Simulation summary

crystal, case, functional, remark, result
cassiterite (SnO2), "Al-N pair (Al_Sn–N_O), charge -1, spin 1/2, about C2v symmetry, nucleus: Al with 5 O at 1.92 to 1.97 Å and 1 N at 2.03 Å, part of the defect, 2.03 Å from the atom with the most spin", HSE06 hybrid DFT, -, e²qQ/h of ²⁷Al 4.00 MHz; nuclear quadrupole coupling asymmetry η 0.62; N↑ − N↓ in the atom's Voronoi cell -0.005 electrons; l = 0 projected spin population in the atom's PAW sphere -0.003 electrons; p-orbital spin population in the atom's PAW sphere -0.004 electrons; d-projected spin magnetization within the atom's PAW sphere -0.001 electrons
interstitial C defect in the near-interface region of an Al2O3/4H-SiC(0001) stack, "0.5 Å past interface 2 into amorphous Al2O3 on the 4H-SiC(000-1) C face, bonds to 1 C and 3 Si when charged +2, to 2 Al, 1 C and 1 Si when charged -4", HSE06 hybrid DFT, one site in one model; a metastable level; includes a wider rearrangement of the stack; its depth differs with its charge; this method missed its lab check; includes rebonding, "ε_vert(+1 → 0) − E_VBM of 4H-SiC 2.25 eV; Franck-Condon relaxation energy in charge state 0 after the vertical transition from +1 1.60 eV; total mass-weighted displacement, +1/0 14.4 amu^½ Å"